Simulation summary

Formula; System; Theory; Remark; Result
vapor-phase oxidative addition (OA) step Mo(CO)5 + SiH2Cl2 → Mo(SiH2Cl)Cl(CO)5; -; transition-state theory with Eckart tunneling on PW6B95-D3(BJ)//ωB97X-D3(BJ); "the same calculation in ωB97M-V missed its lab check on rates; may be far slower at low pressure"; "log10 of the rate constant in cm³ molecule⁻¹ s⁻¹ (100 °C, high-pressure limit) -16.8; log10 of the rate constant in cm³ molecule⁻¹ s⁻¹ (200 °C, high-pressure limit) -16.5; log10 of the rate constant in cm³ molecule⁻¹ s⁻¹ (300 °C, high-pressure limit) -16.2; log10 of the rate constant in cm³ molecule⁻¹ s⁻¹ (400 °C, high-pressure limit) -16.0"
EtSH adsorbed on bare TiN(111), ending in Ti; associative (non-dissociative) adsorption at 1.08 nm⁻²; rev-vdW-DF2; at best metastable, as a reacted form is lower in r2SCAN+rVV10; shortest bond from adsorbate S to surface Ti 2.44 Å